Simulation summary

According to DFT (PBEsol), CsRbBi2O5 (P1) has an avg. distance from Rb to its 4 NNs of 2.880 Å.